formula  symmetry  system  functional  calculated band gap [eV]
RhAl3S6  No. 148  -  DD-RSH-CAM  2.0
Zr6PtBi2  P-62m  -  rev-vdW-DF2  0.0
Zr3S2Se4  No. 164  -  DFT-HSE06  1.0
Cs2TlVSe4  No. 121  pressure: 1 GPa  GW (G0W0@r2SCAN)  3.0